At the r2SCAN-D4/SMD//B3LYP-D4 with no outer waters and a literature proton hydration energy level, the formation of [Y(C₂H₄O₇P₂)(H₂O)₄]⁻ from [Y(C₂H₅O₇P₂)(H₂O)₆] in aqueous solution with release of 2 H₂O and one H⁺ (ligand, in any protonation state: 1-hydroxyethane-1,1-diphosphonate) (remark: the same calculation in ωB97M-V/SMD missed its lab check; the method's mean absolute error on like measurements is 4.0 log units) shows a pK_a at 25 °C of 7.8.